DFT results

Compound, Space group, Functional, Result
Ru2CrAl, No. 123, DFT (r2SCAN), largest on-site spin moment (sphere-integrated) 1.86 μ_B
Fe3Rh4Zn, No. 47, DFT (r2SCAN), C11 315 GPa; C12 158 GPa; C13 160 GPa; C22 358 GPa; C23 113 GPa; C33 358 GPa
Rb2Mg3Cl8, No. 12, r2SCAN+rVV10, E above hull 37 meV/atom; cohesive energy 3.61 eV atom⁻¹; crystal density 2.45 g/cm^3
Sc2Hf2BiSb, No. 107, DFT (r2SCAN), shortest Hf–Hf bond length 2.96 Å; shortest Sc–Sb distance 2.96 Å; shortest Sc–Bi distance 3.00 Å